According to r²SCAN+rVV10, a Ti(0001)/Ge(111) stack, coincidence cell 2 (remark: this method failed a lab check: work of separation) has an interfacial work of separation of 3.17 J/m^2.
At the r²SCAN+rVV10 level, a ZrC(100)/Ta<sub>2</sub>C(10-10) stack, coincidence cell 2 shows an interfacial work of separation of 3.47 J/m^2, a smallest cross-interface atomic separation of 2.17 Å and a work function difference (film minus the substrate) of -0.240 eV.
According to r²SCAN+rVV10, a Ti(0001)/Li<sub>2</sub>PdO<sub>2</sub>(011) stack has a smallest cross-interface atomic separation of 1.89 Å and an interface dipole Δ of 2.18 eV.
According to r2SCAN, PdSn<sub>5</sub>O<sub>12</sub> (palladium tin oxide) in P2/m, no. 10 (partner: Au(111)) has a W<sub>adh</sub> with Au(111) (DFT, r²SCAN) of 0.45 J/m^2 and a wetting ratio W<sub>ad</sub>/2γ with Au(111) (r²SCAN) of 0.26.
At the r²SCAN+rVV10 level, a GaAs(111)B/rhombohedral Al<sub>2</sub>O<sub>3</sub>(0001) stack shows an interfacial work of separation of 1.41 J/m^2, a smallest cross-interface atomic separation of 1.90 Å and an interface dipole Δ of 0.453 eV.
According to r²SCAN+rVV10, a BaNb<sub>7</sub>O<sub>9</sub>(001)/CuAl<sub>2</sub>(110) stack, coincidence cell 2 has an interfacial work of separation of 1.52 J/m^2, a smallest cross-interface atomic separation of 1.88 Å and a work function difference (film minus the substrate) of -1.62 eV.
At the r²SCAN+rVV10 level, an Ir(100)/TmTl(100) stack, coincidence cell 3 shows an interfacial work of separation of 5.57 J/m^2, a smallest cross-interface atomic separation of 2.84 Å and a work function difference (film minus the substrate) of 2.27 eV.
At the r2SCAN level, hexagonal WO3 in P6/mmm shows a shear modulus G of 123 GPa and a modulus of elasticity of 304 GPa.